At the r2SCAN+U level, BiCr(PO4)2 (space group P-3m1) shows an average chromium spin moment with its induced spin polarisation included of 3 μB.

At the r2SCAN+rVV10 level, K(H₂)(SH) (space group Pmc2₁, orthorhombic) shows a hole eff. mass (a direction) of 0.63 m₀ and a hole effective mass along c of 2.4 m₀.